Simulation summary

| compound | system | functional | remark | result |
|---|---|---|---|---|
| α-cristobalite SiO2(101) with 4.9 Q³ silanols/nm² | Si atom (in ClH3NSi; bonded to H, N and Cl, and to O of the surface) of the adsorbed product of the step O-SiHCl2* + NH3 → O-SiHCl(NH2)* + HCl (earlier: SiHCl3 binds at O-H and loses Cl as HCl), coverage 0.61 per nm² | PBEsol ΔSCF on r²SCAN+rVV10 geometries | not checked against measurements; the product may have lower forms | Si 2p3/2 XPS chemical shift with respect to Si bound to H and 3 Cl in gas-phase SiHCl3 -1.09 eV |
| hydrogenated amorphous SiC with 42 atomic percent hydrogen (simulated as Si40C44H60) | reaction Si-Si + CH3OH → Si-OCH3 + H-Si of one molecule with one Si-Si bond, at one 2.4 Å bond picked for a low transition state and for a low product, with the attacked Si bonded to 3 C and 1 Si, and the leaving Si to 3 C and 1 Si at angles of 96°, 101° and 118° to the bond, before the molecule comes | r²SCAN+rVV10 | the glass is a bond-switching model | Bader charge on the attacked Si atom 2.12 e; net Bader charge on the departing Si 2.00 e |
| w-aluminum nitride | Zn-on-Al substitution next to a Li-on-Al substitution, charge -1, spin 1, about Cs symmetry, nucleus: Al with 4 N at 1.86 to 1.91 Å, 4.63 Å from the atom with the most spin, mean of 4 alike | DD-PBE0 on HSE06 geometries | - | ²⁷Al CQ 4.77 MHz; ∫(ρ↑ − ρ↓) dV over the atom's Voronoi cell -0.001 electrons |
| cubic aluminum arsenide | Al-site vacancy next to an O-on-As substitution, charge -2, C3v symmetry | HSE06 at r²SCAN's lattice | - | average O–Al bond length (3 bonds of the defect O, 64-site supercell, single k-point) 1.927 angstrom |